HSE06 run on cubic Ni₂InSn₃ (space group Pn3̄m) finished: electronic density of states near the Fermi level (within about 0.4 eV) = 0.268 states/eV per atom, highest Γ-point phonon frequency of the simulation cell = 192.8 1/cm
optPBE-vdW run on tetragonal Mn₄Fe₂GeSi (space group P4̄m2) (remark: doubtful) finished: electronic density of states near the Fermi level (within about 0.4 eV) = 0.702 states/eV per atom, spin polarization near the Fermi level = 65.50 %, largest on-site spin moment = 2.633 μ_B
r2SCAN+SOC run on ZrCo3B2 (space group P6/mmm), C substituting for B, 1 in 12 finished: electronic density of states near the Fermi level (within about 0.4 eV) = 0.486 states/eV per atom
LAK run on hexagonal Ti₄InSnC₂ (space group P6̄m2), neutral tin vacancy, 32 atoms/cell finished: electronic density of states near the Fermi level (within about 0.4 eV) = 0.443 states/eV per atom
TM run on tetragonal LaTa₂Ir₂ (space group I4/mmm), neutral iridium-on-tantalum antisite, 25 atoms/cell finished: electronic density of states near the Fermi level (within about 0.4 eV) = 0.704 states/eV per atom
OFR2 run on orthorhombic LaPdNi₄ (space group Cmmm), neutral nickel vacancy (11-fold site), 36 atoms/cell finished: electronic density of states near the Fermi level (within about 0.4 eV) = 1.120 states/eV per atom, spin polarization near the Fermi level = -34.66 %, M_tot per cell = 7.541 μ_B, largest on-site spin moment = 0.381 μ_B
r2SCAN+rVV10 run on hexagonal Hf₃Zr₃In (space group P6₃/m) finished: electronic density of states near the Fermi level (within about 0.4 eV) = 0.927 states/eV per atom
PBEsol run on tetragonal MgMnAu₁₄ (space group P4/mmm), neutral oxygen in an interstitial position, 32 atoms/cell finished: electronic density of states near the Fermi level (within about 0.4 eV) = 0.324 states/eV per atom, spin polarization near the Fermi level = -12.42 %
HISS run on tetragonal NbCo₂Al₃ (space group P4/mmm) finished: electronic density of states near the Fermi level (within about 0.4 eV) = 0.281 states/eV per atom
MS1 run on Zr3TiN4 (space group C2/m), O substituting for N (next to 2 Ti and 4 Zr), 25% O finished: electronic density of states near the Fermi level (within about 0.4 eV) = 0.380 states/eV per atom
optPBE-vdW run on Ba3ScNb2O9 (space group P-3m1), neutral Nb vacancy, 30-atom cell finished: electronic density of states near the Fermi level (within about 0.4 eV) = 0.687 states/eV per atom
HSE06 run on Zr2TiMoC4 (space group C2/m), neutral Ti vacancy, 32-atom cell finished: electronic density of states near the Fermi level (within about 0.4 eV) = 0.184 states/eV per atom
HSEsol run on orthorhombic CrNiGe (space group Cmcm) finished: electronic density of states near the Fermi level (within about 0.4 eV) = 0.298 states/eV per atom, largest on-site spin moment = 3.331 μ_B
HSE06 run on Al5Ge (space group Cmmm), neutral Al-on-Ge antisite, 36-atom cell finished: electronic density of states near the Fermi level (within about 0.4 eV) = 0.359 states/eV per atom
r2SCAN run on monoclinic Sr₂AuCu (space group P2₁/m), sodium-on-strontium substitution (next to 3 Au and 4 Cu), substituted fraction x = 1/16 finished: electronic density of states near the Fermi level (within about 0.4 eV) = 0.492 states/eV per atom
r2SCAN run on trigonal Ca₃AuSn₃Ge₂ (space group P31m), neutral tin vacancy, 27 atoms/cell finished: electronic density of states near the Fermi level (within about 0.4 eV) = 0.349 states/eV per atom
r2SCAN run on hexagonal MnRhP (space group P6̄2m) finished: electronic density of states near the Fermi level (within about 0.4 eV) = 0.432 states/eV per atom, spin polarization near the Fermi level = -34.75 %, largest on-site spin moment = 3.636 μ_B
SG4 run on monoclinic LaPtNi₂ (space group C2/m) finished: electronic density of states near the Fermi level (within about 0.4 eV) = 0.886 states/eV per atom
r2SCAN run on rhombohedral Cu₅Sn (space group R32) finished: electronic density of states near the Fermi level (within about 0.4 eV) = 0.279 states/eV per atom
HSE03 run on cubic ZrNbCo₄ (space group F4̄3m), scandium-on-zirconium substitution, substituted fraction x = 1/4 finished: electronic density of states near the Fermi level (within about 0.4 eV) = 0.660 states/eV per atom, spin polarization near the Fermi level = 30.35 %, M_tot per cell = 21.52 μ_B, largest on-site spin moment = 1.870 μ_B
r2SCAN-L run on orthorhombic Ti₅GeSi₂ (space group Fmmm) finished: electronic density of states near the Fermi level (within about 0.4 eV) = 1.035 states/eV per atom
LDA run on trigonal RuAl₆Si₂ (space group P31m), neutral silicon vacancy, 27 atoms/cell finished: electronic density of states near the Fermi level (within about 0.4 eV) = 0.376 states/eV per atom
PBEsol run on BaAgSi (space group P213) finished: electronic density of states near the Fermi level (within about 0.4 eV) = 0.518 states/eV per atom
HLE17 run on tetragonal TaMnNi₁₄ (space group P4/mmm), neutral nitrogen in an interstitial position, 32 atoms/cell finished: electronic density of states near the Fermi level (within about 0.4 eV) = 1.028 states/eV per atom, spin polarization near the Fermi level = -53.16 %, M_tot per cell = 16.44 μ_B, largest on-site spin moment = 3.951 μ_B
r2SCAN run on cubic Pa₃P₄ (space group I4̄3d), chlorine-on-phosphorus substitution, substituted fraction x = 1/16 finished: electronic density of states near the Fermi level (within about 0.4 eV) = 1.377 states/eV per atom
r2SCAN run on trigonal VW₄CN₄ (space group P3m1), fluorine-on-nitrogen substitution (site 4 of 4), substituted fraction x = 1/16 finished: electronic density of states near the Fermi level (within about 0.4 eV) = 0.344 states/eV per atom
r2SCAN run on cubic MgRh₂Al (space group Fm3̄m) finished: electronic density of states near the Fermi level (within about 0.4 eV) = 0.281 states/eV per atom
AM05 run on FeCo4 (space group P-6m2) finished: electronic density of states near the Fermi level (within about 0.4 eV) = 1.349 states/eV per atom, spin polarization near the Fermi level = -13.58 %, largest on-site spin moment = 1.754 μ_B
TM run on Zr4NiGe (space group I422), neutral C interstitial, 24-atom cell finished: electronic density of states near the Fermi level (within about 0.4 eV) = 1.021 states/eV per atom
PBEsol run on six-layer hexagonal BaRuO₃, phosphorus-on-oxygen substitution (site 2 of 2), substituted fraction x = 1/18 finished: electronic density of states near the Fermi level (within about 0.4 eV) = 0.621 states/eV per atom
PBEsol run on RuIrCo (space group I4mm), In substituting for Ru, 1 in 9 finished: electronic density of states near the Fermi level (within about 0.4 eV) = 1.255 states/eV per atom, spin polarization near the Fermi level = -4.09 %, largest on-site spin moment = 1.059 μ_B
r2SCAN+SOC run on monoclinic Al₄Zr₂C₅ (space group C2/m) finished: electronic density of states near the Fermi level (within about 0.4 eV) = 0.153 states/eV per atom